Relaxed structures from a DFT study of C on B's site next to Mg on B's site in BN (F-43m)

They can include metastable forms, forms that only their symmetry keeps from distorting, and reference structures, such as a clean host or a free molecule. Many lattices were held, and may come from another functional. Learned potentials proposed many of the starting structures, and made any amorphous part.

A supercell with the defect (106 B, 1 C, 1 Mg and 108 N atoms, charge -1, net moment 1 μB), relaxed in HSE06:
216
Lattice="0 10.8294 0 -10.8294 0 0 0 0 10.8294" pbc="T T T"
B -5.405 1.802 0.005
B -3.623 7.208 0.003
B -5.407 9.015 0.005
B -1.825 9.001 0.032
B -7.19 10.803 0.026
B -3.604 10.827 0
C -8.8 1.676 0.223
N -6.291 0.893 0.92
N -2.71 0.899 0.898
N -8.057 2.692 0.927
N -4.512 2.709 0.905
N -0.893 2.708 0.886
N -9.922 4.504 0.893
N -6.317 4.507 0.905
N -2.711 4.514 0.9
N -8.118 6.31 0.903
N -4.521 6.304 0.904
N -0.905 6.313 0.902
N -9.926 8.113 0.901
N -6.309 8.11 0.907
N -2.739 8.086 0.907
N -8.102 9.91 0.915
N -4.508 9.918 0.908
N -1.036 9.785 1.042
N -9.705 1.028 1.068
B -10.78 1.841 1.815
B -7.168 1.792 1.848
B -3.602 1.798 1.802
B -9.024 3.615 1.807
B -5.407 3.607 1.809
B -1.796 3.604 1.793
B -10.827 5.407 1.797
B -7.219 5.411 1.804
B -3.61 5.409 1.804
B -9.025 7.216 1.802
B -5.414 7.21 1.808
B -1.81 7.206 1.811
B -7.211 9.012 1.811
B -3.615 9.011 1.814
B -0.03 8.995 1.827
B -5.398 10.819 1.816
B -1.824 10.792 1.825
B -8.967 10.826 1.868
N -4.505 0.899 2.717
N -0.882 0.898 2.697
N -9.915 2.737 2.737
N -6.294 2.708 2.728
N -2.701 2.704 2.703
N -8.114 4.507 2.706
N -4.511 4.509 2.708
N -0.901 4.511 2.705
N -9.924 6.309 2.707
N -6.317 6.311 2.71
N -2.712 6.308 2.711
N -8.118 8.114 2.712
N -4.516 8.111 2.715
N -0.905 8.086 2.74
N -9.92 9.919 2.719
N -6.305 9.917 2.719
N -2.736 9.92 2.742
N -8.067 0.895 2.763
B -9.008 1.807 3.629
B -5.4 1.801 3.622
B -1.794 1.802 3.601
B -10.825 3.621 3.618
B -7.213 3.608 3.617
B -3.606 3.607 3.606
B -9.023 5.412 3.609
B -5.414 5.411 3.61
B -1.806 5.411 3.607
B -7.219 7.214 3.611
B -3.611 7.214 3.612
B -0.003 7.205 3.619
B -9.022 9.018 3.615
B -5.411 9.017 3.617
B -1.809 9.015 3.62
B -10.822 10.827 3.608
B -7.194 10.823 3.638
B -3.615 10.822 3.624
N -9.921 0.903 4.516
N -6.303 0.9 4.529
N -2.705 0.902 4.511
N -8.114 2.71 4.522
N -4.509 2.708 4.513
N -0.901 2.71 4.509
N -9.925 4.517 4.516
N -6.316 4.511 4.514
N -2.711 4.512 4.506
N -8.12 6.313 4.511
N -4.515 6.314 4.513
N -0.905 6.31 4.514
N -9.924 8.117 4.515
N -6.316 8.116 4.516
N -2.712 8.116 4.518
N -8.114 9.92 4.522
N -4.516 9.923 4.524
N -0.901 9.925 4.513
B -1.803 0.001 5.414
B -7.217 1.804 5.423
B -3.612 1.807 5.41
B 0.001 1.806 5.415
B -9.024 3.61 5.419
B -5.416 3.609 5.416
B -1.81 3.614 5.405
B -7.221 5.412 5.416
B -3.613 5.415 5.412
B -0.002 5.418 5.409
B -9.024 7.218 5.412
B -5.415 7.217 5.417
B -1.807 7.219 5.414
B -10.828 9.024 5.415
B -7.216 9.019 5.419
B -3.61 9.022 5.419
B -9.021 10.827 5.419
B -5.412 10.827 5.421
N -8.119 0.902 6.319
N -4.523 0.904 6.312
N -0.906 0.906 6.311
N -9.929 2.711 6.313
N -6.32 2.708 6.321
N -2.723 2.716 6.298
N -8.123 4.511 6.317
N -4.519 4.515 6.313
N -0.911 4.527 6.297
N -9.927 6.317 6.301
N -6.318 6.314 6.316
N -2.713 6.321 6.313
N -8.116 8.117 6.315
N -4.513 8.12 6.318
N -0.904 8.122 6.312
N -9.924 9.926 6.317
N -6.311 9.925 6.317
N -2.71 9.927 6.314
B -3.624 0.006 7.207
B 0 0.005 7.225
B -9.032 1.802 7.229
B -5.422 1.808 7.222
B -1.825 1.821 7.196
B -7.229 3.606 7.226
B -3.619 3.616 7.211
B -0.016 3.632 7.196
B -9.031 5.419 7.209
B -5.419 5.415 7.219
B -1.812 5.423 7.211
B -10.828 7.212 7.204
B -7.219 7.215 7.22
B -3.611 7.223 7.22
B -9.019 9.019 7.215
B -5.413 9.023 7.221
B -1.802 9.031 7.222
B -7.211 10.828 7.216
N -9.933 0.906 8.124
N -6.326 0.904 8.134
N -2.75 0.91 8.08
N -8.133 2.705 8.129
N -4.524 2.715 8.115
N -0.942 2.754 8.051
N -9.936 4.54 8.09
N -6.322 4.51 8.121
N -2.725 4.528 8.107
N -8.119 6.309 8.116
N -4.517 6.32 8.118
N -0.911 6.324 8.111
N -9.923 8.09 8.089
N -6.312 8.116 8.119
N -2.709 8.126 8.121
N -8.089 9.933 8.104
N -4.517 9.927 8.121
N -0.901 9.932 8.118
B -5.414 -0.001 9.028
B -1.834 0.044 8.993
B -7.23 1.818 9.04
B -3.623 1.816 9.013
B -0.057 1.876 8.983
B -9.075 3.609 9.018
B -5.419 3.614 9.021
B -1.825 3.633 9.003
B -7.226 5.405 9.024
B -3.618 5.422 9.019
B -0.011 5.422 9.012
B -9.018 7.206 9.016
B -5.415 7.216 9.024
B -1.806 7.226 9.024
B -10.798 9.001 9.003
B -7.209 9.014 9.023
B -3.607 9.029 9.028
B -9.02 10.802 9.013
N -1.065 1.066 9.763
N -10.045 2.805 9.814
N -9.783 9.782 9.793
N -4.514 0.904 9.926
N -6.314 2.709 9.929
N -2.75 2.75 9.917
N -8.129 4.503 9.927
N -4.524 4.521 9.924
N -0.934 4.542 9.914
N -9.927 6.313 9.922
N -6.313 6.305 9.926
N -2.72 6.323 9.923
N -8.086 8.084 9.925
N -4.515 8.117 9.927
N -0.9 8.118 9.928
N -6.306 9.917 9.932
N -2.711 9.93 9.928
N -8.103 0.903 10.002
Mg -10.825 0.048 10.824
B -1.834 1.836 10.784
B -7.21 3.614 10.822
B -3.623 3.624 10.823
B -0.009 3.611 10.782
B -9.026 5.406 10.826
B -5.418 5.41 10.828
B -1.814 5.422 10.821
B -7.207 7.202 10.827
B 0 7.218 10.827
B -8.997 8.992 10.8
